## LuAlO3 [P63/mmc]
r²SCAN+rVV10 results
formation energy per atom: -3.59 eV atom⁻¹

## YCuIn [P-62m]
r2SCAN results
formation energy per atom: -0.50 eV atom⁻¹

## CsCu2AuS2 [C2/m]
r²SCAN+rVV10 results
formation energy per atom: -0.58 eV atom⁻¹

## ilmenite BiNaO3
PBEsol results
formation energy per atom: -1.21 eV atom⁻¹

## Au2Th3Sr [P4/mmm]
r2SCAN results
formation energy per atom: -0.50 eV atom⁻¹

## SnSiO4 [Cmcm]
r²SCAN+rVV10 results
formation energy per atom: -2.39 eV atom⁻¹

## IrRh2Re [I4/mmm]
r2SCAN results
formation energy per atom: -0.06 eV atom⁻¹

## EuHfN2 [R-3m]
r2SCAN results
formation energy per atom: -1.76 eV atom⁻¹